Computed values

formula, symmetry, system, method, remark, result
KNa₄I₅, "Immm, no. 71", -, PBEsol, without LO-TO splitting, highest Γ-point phonon frequency 158 cm⁻¹
AgCuAl₂Te₄, "I4̄2m, no. 121", -, r²SCAN, -, mean atomic volume 28.9 Å^3/atom
BaPd₂Al₅, "Immm, no. 71", "(1 0 0) slab, film thickness 10.4 Å", r2SCAN+rVV10, -, work function 3.92 eV
LaInSe₂, "Pmc2₁, no. 26", -, PBEsol, -, mean atomic volume 25.6 Å^3/atom
InGaNAs, "Cm, no. 8", "(0 1 0) slab, film thickness 7.4 Å", r²SCAN, -, IP 4.69 eV
TiTa₂Ge₂, "P4/mbm, no. 127", "(1 0 0) slab, film thickness 13.4 Å", HSE06, -, DOS within ~0.2 eV of EF 0.390 states/eV per atom
K2TiNbO6, P4mm, "neutral K vacancy (site 1 of 2), 30-atom cell, from the pure elements", r²SCAN, -, E_f 5.00 eV
W₂MoGe₂Si₄, "I4mm, no. 107", "(1 1 0) slab, film thickness 9.1 Å", rev-vdW-DF2, -, work function 4.54 eV
Zr₄RuAlC₂, "P6̄m2, no. 187", "Ge-on-C substitution, sublattice concentration 1/8", HSE06, -, substitutional energy 3.05 eV
Mg₂MnGaN₄, "Pmn2₁, no. 31", "neutral N vacancy defect (site 3 of 3), calculated in a cell of 32 atoms", HSE06, -, computed widest DOS gap near the Fermi level EF 1.212 eV; computed gap between the highest occupied and lowest unoccupied levels 1.212 eV; net magnetic moment of the simulation cell (spin only) 9 μ_B; maximum local spin moment 2.527 μ_B
Ta₂VW₃, "P4/mmm, no. 123", "neutral O interstitial, 24 atoms per supercell, pure elements as reference", PBEsol, doubtful, E_f -0.51 eV
Pd₂Au₈Ag, "C2/m, no. 12", "(1 0 0) slab, film thickness 14.0 Å", SG4, -, work function 4.79 eV
Y₅Ag, "P4/mmm, no. 123", "Ta-on-Y substitution (site 1 of 3), sublattice concentration 1/20", PBEsol, doubtful, substitutional energy 1.36 eV
CaMnRuSi₂, "I4̄m2, no. 119", "(1 0 0) slab, film thickness 4.0 Å", r²SCAN, -, net magnetization 0.80 μ_B/atom
Ti2CoIn, P-1, -, HSE06, -, computed VBM–CBM gap 0.00 eV
CdZn₂S₂Te, "P3m1, no. 156", "(112̄0) slab, film thickness 4.1 Å", PBEsol, -, electron affinity 3.46 eV
MnCuGa, -, "slab model of the (112̄0) surface, thickness: approx. 8 Å", HISS, -, DOS within ~0.2 eV of EF 0.281 states/eV per atom; degree of spin polarisation around EF -22.17 %; maximum local spin moment 4.312 μ_B
Nb₆SnPb, "Pm3̄, no. 200", -, LDA, -, mean atomic volume 17.9 Å^3/atom
CaSn2S5, P-1, "(010) surface, 12.8 Å film", HISS, -, computed VBM–CBM gap 2.20 eV
MgCdTe₂, "R3m, no. 160", "(112̄0) slab, film thickness 4.6 Å", r2SCAN+rVV10+SOC, doubtful: it includes the strain energy of another functional's geometry, surface energy γ 0.36 J/m^2
W₅RuIr₄, "P4/mmm, no. 123", -, r²SCAN, -, mean atomic volume 14.9 Å^3/atom
In3GaSe2S2, Cm, "neutral In vacancy (next to 1 Ga, 1 S and 2 Se), 24-atom cell, from the pure elements", r2SCAN+D3(BJ)-ATM, doubtful: it includes the strain energy of another functional's geometry, E_f 3.26 eV
MgIr₈, "I4/mmm, no. 139", "(1 0 0) slab, film thickness 8.2 Å", r²SCAN, -, work function 4.81 eV
Zr₂Sn₃S₅Se₅, "Cm, no. 8", "nanosheet, layer count 1", HSE06+D3(BJ), -, computed direct band gap 1.456 eV